DFT results

We ran PBE on the (110) HfTiSi4 surface (F222) (4.3 Å film) and found that its mean distance to the nearest neighbour is 2.476 Å, its distance between the film's outermost nuclei is 3.097 Å and its shortest distance between two atoms is 2.407 Å.
We ran PBEsol on the (001) FeB surface (Pnma) (7.9 Å film) and found that its mean distance to the nearest neighbour is 1.905 Å, its distance between the film's outermost nuclei is 6.917 Å and its shortest distance between two atoms is 1.680 Å.
When the (100) surface of Ag2CuSn (Pmn21) (6.9 Å film) is calculated with PBEsol, the mean distance to the nearest neighbour is 2.789 Å, the distance between the film's outermost nuclei is 4.941 Å and the shortest distance between two atoms is 2.734 Å.
We ran PBE on a (0001) film of ScCd3 (about 7 Å thick, with Mg for the outermost Cd) and found that its mean distance to the nearest neighbour is 3.074 Å, its height between the outermost atoms is 5.200 Å and its distance from a replaced site to the nearest atom of the rest of the film is 3.159 Å.